Computed values

| Formula | Space group | System | Method | Result |
|---|---|---|---|---|
| MgCd4S3Te2 | I-4m2 | (100) surface, 4.3 Å film | HSE12s | electron affinity (EA) 3.54 eV |
| rhombohedral Mg2Pb2SnS5 | R3m, No. 160 | (11-20) surface, t_film = 5.9 Å | GGA-PBEsol | valence band maximum below the vacuum level 4.40 eV |